Within DFT-LDA, defect chalcopyrite CdGa2Se4 (I-4) (+3% biaxial strain in the (001) plane) is found to have a hole mass (harmonic mean over directions) of 0.266 m_e, an energy relative to the unstrained cell of 5.899 meV/atom and a mean in-plane stress, positive in tension of 1.232 GPa.
SiCO$_{4}$ (C222$_{1}$) (uniaxial strain ε = -2.4% along [001]) was studied in PBE+D3, where its hole mass (harmonic mean over directions) equals 1.909 m_e.
barium aluminum niobate (Fm-3m) was studied in r²SCAN, where its hole mass (harmonic mean over directions) equals 1.204 m_e.
Within GGA-PBEsol, Ga2PAs (Cm) is found to have a hole mass (harmonic mean over directions) of 0.144 m_e.
Ce$_{2}$HfO$_{6}$ (Immm) ([100] axis strained by +3%, remaining dimensions unchanged) was studied in GGA-PBEsol, where its hole mass (harmonic mean over directions) equals 1.589 m_e, its energy relative to the unstrained cell equals 9.814 meV/atom and its uniaxial stress, positive in tension equals 8.805 GPa.
Within DFT-LDA, In$_{2}$AlGaMg$_{2}$O$_{8}$ (Pm) (uniaxial strain ε = +1% along [001]) (remark: doubtful) is found to have a hole mass (harmonic mean over directions) of 2.772 m_e.
In$_{2}$GaAlN$_{4}$ (P3m1) (biaxial ε$_{∥}$ = +1%, (0001) plane) was studied in GGA-PBE, where its hole mass (harmonic mean over directions) equals 0.298 m_e.
Within BLYP, Sn3HfF10 (Pmmm) is found to have a hole mass (harmonic mean over directions) of 2.132 m_e.